DFT results

Calculations on an In0.125Al0.3125Ga0.5625As/AlAs heterostructure (substrate: GaAs(001)) with HSE06+SOC yield a ΔE_c (AlAs relative to In0.125Al0.3125Ga0.5625As) of -0.0637 eV, a ΔE_v (In0.125Al0.3125Ga0.5625As relative to AlAs) of 0.465 eV, a computed bandgap of In0.125Al0.3125Ga0.5625As of 1.57 eV and a computed bandgap of AlAs of 1.97 eV.

With HSE06+SOC, we obtain for a Sn0.125Ge0.875/Si0.3125Ge0.59375Sn0.09375 heterostructure (substrate: Ge0.9Sn0.1(001)) a ΔE_c (Si0.3125Ge0.59375Sn0.09375 relative to Sn0.125Ge0.875) of 0.151 eV, a ΔE_v (Sn0.125Ge0.875 relative to Si0.3125Ge0.59375Sn0.09375) of 0.220 eV, a computed bandgap of Sn0.125Ge0.875 of 0.280 eV and a computed bandgap of Si0.3125Ge0.59375Sn0.09375 of 0.651 eV.

Calculations on InP/In0.6875Ga0.3125P on InP(001) with HSE06+SOC yield a ΔE_c (In0.6875Ga0.3125P relative to InP) of 0.0738 eV, a ΔE_v (InP relative to In0.6875Ga0.3125P) of -0.129 eV, a computed bandgap of InP of 1.38 eV and a computed bandgap of In0.6875Ga0.3125P of 1.33 eV.

Calculations on a Ga0.5Al0.5Sb/In0.3125Al0.6875As0.5Sb0.5 heterostructure (substrate: InAs(001)) with HSE06+SOC yield a ΔE_c (In0.3125Al0.6875As0.5Sb0.5 relative to Ga0.5Al0.5Sb) of -0.196 eV, a ΔE_v (Ga0.5Al0.5Sb relative to In0.3125Al0.6875As0.5Sb0.5) of 0.335 eV, a computed bandgap of Ga0.5Al0.5Sb of 1.18 eV and a computed bandgap of In0.3125Al0.6875As0.5Sb0.5 of 1.32 eV.

Calculations on a SrTiO3/YInO3 heterostructure (substrate: YInO3(001)) with a dielectric-dependent hybrid+SOC (remark: this method failed a lab check: barrier for electrons) yield a ΔE_c (YInO3 relative to SrTiO3) of 1.23 eV.

With HSE06+SOC, we obtain for an In0.1875Al0.6875Ga0.125As/Al0.875Ga0.125As0.8125P0.1875 heterostructure (substrate: GaAs(001)) a ΔE_c (Al0.875Ga0.125As0.8125P0.1875 relative to In0.1875Al0.6875Ga0.125As) of -0.145 eV, a ΔE_v (In0.1875Al0.6875Ga0.125As relative to Al0.875Ga0.125As0.8125P0.1875) of 0.251 eV, a computed bandgap of In0.1875Al0.6875Ga0.125As of 1.84 eV and a computed bandgap of Al0.875Ga0.125As0.8125P0.1875 of 1.95 eV.

Calculations on an AlAs/Ga0.3125Al0.6875As heterostructure (substrate: Ga0.3125Al0.6875As(110)) with HSE06+SOC yield a ΔE_c (Ga0.3125Al0.6875As relative to AlAs) of 0.166 eV, a ΔE_v (AlAs relative to Ga0.3125Al0.6875As) of -0.186 eV, a computed bandgap of AlAs of 1.99 eV and a computed bandgap of Ga0.3125Al0.6875As of 1.97 eV.

Calculations on Si/Si0.3125Ge0.6875 on Si0.3125Ge0.6875(001) with HSE06+SOC yield a ΔE_c (Si0.3125Ge0.6875 relative to Si) of 0.622 eV, a ΔE_v (Si relative to Si0.3125Ge0.6875) of -0.359 eV, a computed bandgap of Si of 0.669 eV and a computed bandgap of Si0.3125Ge0.6875 of 0.931 eV.

Calculations on AlAs/AlAs0.625Sb0.375 on AlAs0.9375Sb0.0625(001) with HSE06+SOC yield a ΔE_c (AlAs0.625Sb0.375 relative to AlAs) of 0.0324 eV, a ΔE_v (AlAs relative to AlAs0.625Sb0.375) of -0.661 eV, a computed bandgap of AlAs of 1.95 eV and a computed bandgap of AlAs0.625Sb0.375 of 1.32 eV.

Calculations on an In0.1875Al0.125Ga0.6875As/In0.0625Al0.875Ga0.0625As0.8125Sb0.1875 heterostructure (substrate: GaAs(001)) with HSE06+SOC yield a ΔE_c (In0.0625Al0.875Ga0.0625As0.8125Sb0.1875 relative to In0.1875Al0.125Ga0.6875As) of 0.174 eV, a ΔE_v (In0.1875Al0.125Ga0.6875As relative to In0.0625Al0.875Ga0.0625As0.8125Sb0.1875) of 0.0899 eV, a computed bandgap of In0.1875Al0.125Ga0.6875As of 1.23 eV and a computed bandgap of In0.0625Al0.875Ga0.0625As0.8125Sb0.1875 of 1.49 eV.

With a dielectric-dependent hybrid+SOC, we obtain for a β-In0.5Al0.5GaO3/β-In0.25Al0.75GaO3 heterostructure (substrate: β-In0.25Al0.75GaO3(−201)) a ΔE_c (β-In0.25Al0.75GaO3 relative to β-In0.5Al0.5GaO3) of 0.406 eV, a computed bandgap of β-In0.5Al0.5GaO3 of 4.78 eV and a computed bandgap of β-In0.25Al0.75GaO3 of 5.52 eV.

Calculations on Al0.3125Ga0.6875As0.6875Sb0.3125/Al0.3125Ga0.6875As on GaAs(001) with HSE06+SOC yield a ΔE_c (Al0.3125Ga0.6875As relative to Al0.3125Ga0.6875As0.6875Sb0.3125) of -0.0953 eV, a ΔE_v (Al0.3125Ga0.6875As0.6875Sb0.3125 relative to Al0.3125Ga0.6875As) of 0.514 eV, a computed bandgap of Al0.3125Ga0.6875As0.6875Sb0.3125 of 1.30 eV and a computed bandgap of Al0.3125Ga0.6875As of 1.72 eV.

With HSE06+SOC, we obtain for a Ga0.5In0.5P/Ga0.5Al0.5As heterostructure (substrate: AlP0.75Sb0.25(001)) a ΔE_c (Ga0.5Al0.5As relative to Ga0.5In0.5P) of 0.179 eV, a ΔE_v (Ga0.5In0.5P relative to Ga0.5Al0.5As) of -0.191 eV, a computed bandgap of Ga0.5In0.5P of 1.95 eV and a computed bandgap of Ga0.5Al0.5As of 1.94 eV.

With HSE06+SOC, we obtain for an In0.4375Al0.4375Ga0.125As/Ga0.8125Al0.1875As heterostructure (substrate: GaAs(001)) a ΔE_c (Ga0.8125Al0.1875As relative to In0.4375Al0.4375Ga0.125As) of 0.0733 eV, a ΔE_v (In0.4375Al0.4375Ga0.125As relative to Ga0.8125Al0.1875As) of 0.0133 eV, a computed bandgap of In0.4375Al0.4375Ga0.125As of 1.45 eV and a computed bandgap of Ga0.8125Al0.1875As of 1.53 eV.

With HSE06+SOC, we obtain for an Al0.375In0.625P/Al0.6875In0.3125P heterostructure (substrate: Al0.6875In0.3125P(001)) a ΔE_c (Al0.6875In0.3125P relative to Al0.375In0.625P) of -0.154 eV, a ΔE_v (Al0.375In0.625P relative to Al0.6875In0.3125P) of 0.245 eV, a computed bandgap of Al0.375In0.625P of 2.10 eV and a computed bandgap of Al0.6875In0.3125P of 2.19 eV.

Calculations on an Al0.25Ga0.75As0.125Sb0.875/Al0.75Ga0.25As0.375Sb0.625 heterostructure (substrate: GaSb(001)) with HSE06+SOC yield a ΔE_c (Al0.75Ga0.25As0.375Sb0.625 relative to Al0.25Ga0.75As0.125Sb0.875) of 0.126 eV, a ΔE_v (Al0.25Ga0.75As0.125Sb0.875 relative to Al0.75Ga0.25As0.375Sb0.625) of 0.313 eV, a computed bandgap of Al0.25Ga0.75As0.125Sb0.875 of 0.796 eV and a computed bandgap of Al0.75Ga0.25As0.375Sb0.625 of 1.24 eV.

Calculations on a GaAs/Al0.8125Ga0.1875As0.875Sb0.125 heterostructure (substrate: GaAs(001)) with HSE06+SOC yield a ΔE_c (Al0.8125Ga0.1875As0.875Sb0.125 relative to GaAs) of 0.115 eV, a ΔE_v (GaAs relative to Al0.8125Ga0.1875As0.875Sb0.125) of 0.204 eV, a computed bandgap of GaAs of 1.30 eV and a computed bandgap of Al0.8125Ga0.1875As0.875Sb0.125 of 1.62 eV.

With HSE06+SOC, we obtain for Al0.625Ga0.375As0.5625P0.4375/AlAs on GaAs(001) a ΔE_c (AlAs relative to Al0.625Ga0.375As0.5625P0.4375) of 0.0169 eV, a ΔE_v (Al0.625Ga0.375As0.5625P0.4375 relative to AlAs) of 0.0763 eV, a computed bandgap of Al0.625Ga0.375As0.5625P0.4375 of 1.88 eV and a computed bandgap of AlAs of 1.97 eV.

With HSE06+SOC, we obtain for an In0.1875Al0.1875Ga0.625As/MgS heterostructure (substrate: In0.1875Al0.1875Ga0.625As(110)) (remark: this method failed a lab check: barrier for electrons) a ΔE_c (MgS relative to In0.1875Al0.1875Ga0.625As) of 0.571 eV.

With HSE06+SOC, we obtain for an In0.1875Ga0.8125As0.3125Sb0.6875/In0.5Al0.0625Ga0.4375As heterostructure (substrate: AlAs0.4375Sb0.5625(001)) a ΔE_c (In0.5Al0.0625Ga0.4375As relative to In0.1875Ga0.8125As0.3125Sb0.6875) of -0.415 eV, a ΔE_v (In0.1875Ga0.8125As0.3125Sb0.6875 relative to In0.5Al0.0625Ga0.4375As) of 0.584 eV, a computed bandgap of In0.1875Ga0.8125As0.3125Sb0.6875 of 0.454 eV and a computed bandgap of In0.5Al0.0625Ga0.4375As of 0.623 eV.

Calculations on AlAs0.1875P0.8125/AlAs0.625P0.375 on AlAs0.1875P0.8125(001) with HSE06+SOC yield a ΔE_c (AlAs0.625P0.375 relative to AlAs0.1875P0.8125) of 0.0572 eV, a ΔE_v (AlAs0.1875P0.8125 relative to AlAs0.625P0.375) of -0.319 eV, a computed bandgap of AlAs0.1875P0.8125 of 2.15 eV and a computed bandgap of AlAs0.625P0.375 of 1.88 eV.

With HSE06+SOC, we obtain for Al0.625Ga0.375As/Al0.25Ga0.75As on AlAs(001) a ΔE_c (Al0.25Ga0.75As relative to Al0.625Ga0.375As) of -0.141 eV, a ΔE_v (Al0.625Ga0.375As relative to Al0.25Ga0.75As) of -0.223 eV, a computed bandgap of Al0.625Ga0.375As of 1.96 eV and a computed bandgap of Al0.25Ga0.75As of 1.60 eV.

Calculations on an In0.125Al0.5625Ga0.3125As/Al0.4375In0.5625As heterostructure (substrate: InP(001)) with HSE06+SOC yield a ΔE_c (Al0.4375In0.5625As relative to In0.125Al0.5625Ga0.3125As) of -0.249 eV, a ΔE_v (In0.125Al0.5625Ga0.3125As relative to Al0.4375In0.5625As) of 0.0539 eV, a computed bandgap of In0.125Al0.5625Ga0.3125As of 1.49 eV and a computed bandgap of Al0.4375In0.5625As of 1.29 eV.

Calculations on a GaAs/GaP0.875As0.125 heterostructure (substrate: AlP(001)) with HSE06+SOC yield a ΔE_c (GaP0.875As0.125 relative to GaAs) of 0.0658 eV, a ΔE_v (GaAs relative to GaP0.875As0.125) of 0.611 eV, a computed bandgap of GaAs of 1.47 eV and a computed bandgap of GaP0.875As0.125 of 2.15 eV.